Crystal  Method  Remark  Activation barrier from the adsorbed reactant [eV]
scission of surface-bound CHCHCC into surface-bound CHCC and CH on Ru(10-15)  rev-vdW-DF2  this method missed its lab check  0.99